First-principles data

Compound & Symmetry & Case & Method & Remark & Result & lab value \\
\hline
Ca2RbAsSe & I-4m2, no. 119 & - & DFT (r2SCAN) & - & computed widest band gap in the vicinity of the Fermi level 0.671 eV; computed energy separation between the highest filled and lowest empty states 0.671 eV & - \\
MoSeTe & P-3m1, no. 164 & - & DFT-PBEsol & - & computed band gap 0.43 eV & - \\
Sn2GeSi5 & R3m & neutral Sn-on-Ge antisite, 32-atom cell, from the pure elements & DFT-PBE & doubtful: it includes the strain energy of another functional's geometry & defect formation energy 0.52 eV & - \\
2H-SiC & P63mc, no. 186 & (10-10) surface plane, 13.3 Å thick hydrogen-passivated film & DFT-PBEsol & - & E_vac − E_VBM 4.94 eV & - \\
rhombohedral GaLaO3 & - & - & DFT-PBE & - & a-axis length 5.599 Å; c 13.46 Å; ρ_calc 6.995 g/cm3; average nearest-neighbor distance 2.087 Å; mean Ga–neighbor distance (6 nearest neighbors) 2.005 Å & a = 5.543, c = 13.437 Å (trigonal); GaLaO3 (perovskite, Pnma): density 7.208 g/cm³ (from unit-cell volume) \\
MoW2Si6 & C222, no. 21 & (001) surface plane, t_film = 19.8 Å & DFT-PBE & doubtful: it includes the strain energy of another functional's geometry & E_surf 2.00 J/m² & - \\
tetragonal ZrO2 & - & neutral oxygen vacancy, 24-site supercell, μ_O at the O-rich limit & r2SCAN+rVV10 & - & defect formation energy 6.40 eV & - \\
Al4CdZnO8 & F-43m, no. 216 & - & HSE06@PBE & - & computed widest band gap in the vicinity of the Fermi level 4.750 eV; computed energy separation between the highest filled and lowest empty states 4.750 eV & - \\
La3TeS2 & I4/mmm & - & DFT (r2SCAN) & - & V/N 28.6 Å3/atom & - \\
body-centered cubic Nb & - & (111) surface plane, t_film = 6.7 Å & DFT-PBE & - & computed band gap 0.00 eV & bulk Nb (Im-3m): band gap 0 eV (a metal, no gap) \\
WMoCaBaO8 & I-4, no. 82 & - & DFT-PBEsol & - & enthalpy of mixing ΔH_mix from the I-4 end members BaCaW2O8 and BaCaMo2O8 -1.118 meV per atom & - \\
C54 TiGe2 & Fddd, no. 70 & (100) surface plane, t_film = 6.2 Å & DFT (LDA) & doubtful: it includes the strain energy of another functional's geometry & E_surf 1.92 J/m² & - \\
Al2Ga2SbAs3 & Fmm2, no. 42 & - & PET-MAD-S 1.6 (machine-learned potential) & - & Hill-averaged shear modulus G_H 36.97 GPa; VRH Young's modulus 92.72 GPa; frequency of the highest optical mode at Γ in the computed cell 358.0 cm^-1; enthalpy of mixing ΔH_mix from the P-4m2 end members GaAlSb2 and GaAlAs2 19.48 meV per atom & - \\
TiZrSe3Te & Pm, no. 6 & tin on the titanium site, substitution level 1/4 & r2SCAN+D3(BJ) & - & average DOS within approximately ±0.4 eV of the Fermi level 0.246 states/eV per atom & - \\
MgCdSTe & P3m1, no. 156 & (11-20) surface plane, t_film = 8.6 Å & DFT (LDA) & doubtful: it includes the strain energy of another functional's geometry & E_surf 0.35 J/m² & - \\
Li3Na3Cl4I2 & P2/m, no. 10 & (110) surface plane, t_film = 3.5 Å & DFT-PBEsol & - & E_vac − E_VBM 6.25 eV & - \\
MoWS3Se & P3m1, no. 156 & bismuth on the molybdenum site, 11.1% Bi doping & DFT (LDA) & doubtful & computed widest band gap in the vicinity of the Fermi level 0.415 eV & - \\
SiO2 & Cc, no. 9 & (010) surface plane, t_film = 8.8 Å & Tersoff (force field) & - & E_surf 1.64 J/m² & SiO2 (amorphous, fused silica): mean surface energy 0.3 J/m² (approximate, solid-vapour) \\
PbFCl-type BaFBr & - & tellurium on the bromine site, 12.5% Te doping & r2SCAN+rVV10 & - & total spin magnetic moment of the cell 1 μB; largest local magnetic moment (spin contribution) 0.427 μB & - \\
NbW2MoSi8 & P2/m & neutral W vacancy (site 1 of 2), 24-atom cell, from the pure elements & DFT (LDA) & - & defect formation energy 3.70 eV & - \\
TiPtSiGe & Pmc21 & - & PET-OMAD-S (machine-learned potential) & doubtful: it relaxed to a cell whose proportions differ from the given one's by over 8% & lowest zone-centre optic mode frequency (negative when imaginary) 93.48 cm^-1 & - \\
InSc2Y3N6 & - & (010)-oriented slab, ~7 Å thick ({110} of the parent tetragonal lattice), outermost Y replaced by Al & DFT-PBE & - & E_vac − E_VBM 4.66 eV & - \\
ordered Sc0.75Al0.25N & Cmmm, no. 65 & sulfur on the nitrogen site (next to 1 Al and 5 Sc), substitution level 1/16 & AM05 & doubtful: it includes the strain energy of another functional's geometry & substitutional energy 1.68 eV & - \\
SnSi7C8 & F-43m & - & DFT (LDA) & - & ν (Hill average) 0.189; H_V (empirical estimate) 25.49 GPa; v_L (polycrystal) 10.54 km s⁻¹; aggregate shear-wave velocity V_S 6.522 km s⁻¹; θ_D from elastic constants 970.0 K; hole effective mass m_h* harmonically averaged over directions 0.652 mₑ & - \\
FeNi & - & (110)-oriented slab, thickness ≈ 9 Å, indexed as {100} in the underlying cubic cell, Al substituted for the outermost Fe & PW91 & - & average DOS within approximately ±0.2 eV of the Fermi level 0.791 states/eV per atom; largest local magnetic moment (spin contribution) 2.614 μB & - \\
ordered Ta0.5Nb0.5N & P-6m2, no. 187 & (11-20) surface plane, t_film = 6.0 Å & DFT-PBE & - & electron work function 3.91 eV & - \\
ReMo3S5Se3 & Pm, no. 6 & phosphorus on the selenium site (site 2 of 3), substitution level 1/6 & PBE+D3(BJ) & - & substitutional energy 0.00 eV & - \\
ZrSnTe4 & P3m1 & neutral Zr vacancy, 24-atom cell, from the pure elements & SevenNet-0 (machine-learned potential) & doubtful: it includes the strain energy of another functional's geometry & defect formation energy 3.23 eV & - \\
SnGe3Se2Te2 & P1, no. 1 & neutral tellurium vacancy (next to 5 Ge and 1 Sn), 32-atom cell, μ_i = μ_i(pure element) & DFT-PBEsol & doubtful & defect formation energy 2.15 eV & - \\
α-TiCl3 & - & neutral interstitial hydrogen atom, 32-site supercell, μ_Ti at the Ti-rich limit & PBE+D3(BJ) & - & defect formation energy 0.54 eV & - \\
BiSbTe3 & - & sheet & RPBE & - & E_vac − E_VBM 5.13 eV & - \\
ordered Zr0.2Ti0.8N & C2/m, no. 12 & (100) surface plane, t_film = 13.1 Å & DFT (r2SCAN) & doubtful: it includes the strain energy of another functional's geometry & E_surf 2.72 J/m² & - \\